Crystal; Symmetry; Method; Result
La2Pd3AlGe4; No. 115; r²SCAN; "absorptive part of the interband relative permittivity at 0.5 eV 64; absorptive part of the interband relative permittivity at 0.75 eV 30; absorptive part of the interband relative permittivity at 1 eV 21; absorptive part of the interband relative permittivity at 1.25 eV 18; absorptive part of the interband relative permittivity at 1.5 eV 16; absorptive part of the interband relative permittivity at 2 eV 15"
ZrNbMoIr; No. 216; r²SCAN; "absorptive part of the interband relative permittivity at 3 eV 26; absorptive part of the interband relative permittivity at 5 eV 15"
BaCrS2; No. 129; r²SCAN; "absorptive part of the interband relative permittivity at 0.5 eV 4.6; absorptive part of the interband relative permittivity at 0.75 eV 3.3; absorptive part of the interband relative permittivity at 1 eV 7.2; absorptive part of the interband relative permittivity at 1.25 eV 8.2; absorptive part of the interband relative permittivity at 1.5 eV 2.8; absorptive part of the interband relative permittivity at 2 eV 1.4"
Sc3NiRh2Ga3; No. 189; r²SCAN; "absorptive part of the interband relative permittivity at 0.5 eV 85; absorptive part of the interband relative permittivity at 0.75 eV 58; absorptive part of the interband relative permittivity at 1 eV 38; absorptive part of the interband relative permittivity at 1.25 eV 25; absorptive part of the interband relative permittivity at 1.5 eV 24; absorptive part of the interband relative permittivity at 2 eV 15"
LaIrPH; No. 129; r²SCAN; "absorptive part of the interband relative permittivity at 0.5 eV 18; absorptive part of the interband relative permittivity at 0.75 eV 15; absorptive part of the interband relative permittivity at 1 eV 14; absorptive part of the interband relative permittivity at 1.25 eV 20; absorptive part of the interband relative permittivity at 1.5 eV 17; absorptive part of the interband relative permittivity at 2 eV 16"
AcPd4Cd; No. 216; r²SCAN; "absorptive part of the interband relative permittivity at 3 eV 8.5; absorptive part of the interband relative permittivity at 5 eV 8.2"
Sr2Ag3Zn4Al; P-4m2; r²SCAN; "absorptive part of the interband relative permittivity at 3 eV 4.5; absorptive part of the interband relative permittivity at 5 eV 4.0"
Fe6GaGe; No. 187; r²SCAN; "absorptive part of the interband relative permittivity at 3 eV 14; absorptive part of the interband relative permittivity at 5 eV 7.3"
Y2SnN; No. 166; r²SCAN; "absorptive part of the interband relative permittivity at 3 eV 9.0; absorptive part of the interband relative permittivity at 5 eV 5.5"
ScHfNi4; No. 216; r²SCAN; "absorptive part of the interband relative permittivity at 0.5 eV 88; absorptive part of the interband relative permittivity at 0.75 eV 57; absorptive part of the interband relative permittivity at 1 eV 36; absorptive part of the interband relative permittivity at 1.25 eV 45; absorptive part of the interband relative permittivity at 1.5 eV 59; absorptive part of the interband relative permittivity at 2 eV 21"
BaCuBi2; P4/nmm; r2SCAN+rVV10; "absorptive part of the interband relative permittivity at 0.5 eV 37; absorptive part of the interband relative permittivity at 0.75 eV 18; absorptive part of the interband relative permittivity at 1 eV 5.0; absorptive part of the interband relative permittivity at 1.25 eV 2.2; absorptive part of the interband relative permittivity at 1.5 eV 2.0; absorptive part of the interband relative permittivity at 2 eV 3.6"
CaInGa6; No. 25; r²SCAN; "absorptive part of the interband relative permittivity at 3 eV 15; absorptive part of the interband relative permittivity at 5 eV 3.3"
Ca3Rh2Ga9; No. 71; r²SCAN; "absorptive part of the interband relative permittivity at 3 eV 15; absorptive part of the interband relative permittivity at 5 eV 7.9"
HoAl2; Fd-3m; r²SCAN; "absorptive part of the interband relative permittivity at 3 eV 16; absorptive part of the interband relative permittivity at 5 eV 6.6"
CuAg4Ga4; No. 139; r²SCAN; "absorptive part of the interband relative permittivity at 0.5 eV 80; absorptive part of the interband relative permittivity at 0.75 eV 64; absorptive part of the interband relative permittivity at 1 eV 57; absorptive part of the interband relative permittivity at 1.25 eV 54; absorptive part of the interband relative permittivity at 1.5 eV 38; absorptive part of the interband relative permittivity at 2 eV 20"
Hf4AlC2Bi; No. 187; r²SCAN; "absorptive part of the interband relative permittivity at 3 eV 11; absorptive part of the interband relative permittivity at 5 eV 11"
Sr2NiAsN; No. 123; r²SCAN; "absorptive part of the interband relative permittivity at 0.5 eV 3.9; absorptive part of the interband relative permittivity at 0.75 eV 4.6; absorptive part of the interband relative permittivity at 1 eV 5.1; absorptive part of the interband relative permittivity at 1.25 eV 4.1; absorptive part of the interband relative permittivity at 1.5 eV 3.1; absorptive part of the interband relative permittivity at 2 eV 2.2"
LaIr2Ga3; No. 63; r²SCAN; "absorptive part of the interband relative permittivity at 0.5 eV 37; absorptive part of the interband relative permittivity at 0.75 eV 36; absorptive part of the interband relative permittivity at 1 eV 39; absorptive part of the interband relative permittivity at 1.25 eV 31; absorptive part of the interband relative permittivity at 1.5 eV 25; absorptive part of the interband relative permittivity at 2 eV 15"
CrFe5; No. 65; r²SCAN; "absorptive part of the interband relative permittivity at 3 eV 18; absorptive part of the interband relative permittivity at 5 eV 6.6"
ZrNi2Ga5; I4/mmm; r²SCAN; "absorptive part of the interband relative permittivity at 0.5 eV 36; absorptive part of the interband relative permittivity at 0.75 eV 36; absorptive part of the interband relative permittivity at 1 eV 34; absorptive part of the interband relative permittivity at 1.25 eV 26; absorptive part of the interband relative permittivity at 1.5 eV 27; absorptive part of the interband relative permittivity at 2 eV 26"
Ba3Rh7In2; No. 166; r²SCAN; "absorptive part of the interband relative permittivity at 0.5 eV 53; absorptive part of the interband relative permittivity at 0.75 eV 45; absorptive part of the interband relative permittivity at 1 eV 55; absorptive part of the interband relative permittivity at 1.25 eV 44; absorptive part of the interband relative permittivity at 1.5 eV 33; absorptive part of the interband relative permittivity at 2 eV 20"
V2BC; No. 63; r²SCAN; "absorptive part of the interband relative permittivity at 3 eV 16; absorptive part of the interband relative permittivity at 5 eV 12"
Sc2Mg2Ir4B; I4/mmm; r²SCAN; "absorptive part of the interband relative permittivity at 0.5 eV 18; absorptive part of the interband relative permittivity at 0.75 eV 19; absorptive part of the interband relative permittivity at 1 eV 32; absorptive part of the interband relative permittivity at 1.25 eV 39; absorptive part of the interband relative permittivity at 1.5 eV 28; absorptive part of the interband relative permittivity at 2 eV 21"
Ba2AgGa7; No. 115; r²SCAN; "absorptive part of the interband relative permittivity at 3 eV 17; absorptive part of the interband relative permittivity at 5 eV 5.7"